compound  space group  method  result
orthorhombic ScNiAl₄  Cmcm, orthorhombic  r2SCAN meta-GGA  plasma frequency 4.24 eV; rms Fermi velocity 5.69 ×10⁵ m/s; resistivity times mean free path 16.8 ×10⁻¹⁶ Ω m²; lowest plasma frequency 2.58 eV; highest plasma frequency 5.18 eV; resistivity times mean free path along best axis 11.7 ×10⁻¹⁶ Ω m²
triclinic NH₄Li(NH₃)₄PNH₂S₃·NH₃  P-1, triclinic  r2SCAN+rVV10  energy above hull 0.0 meV/atom; cohesive energy 3.41 eV/atom; density 1.36 g/cm³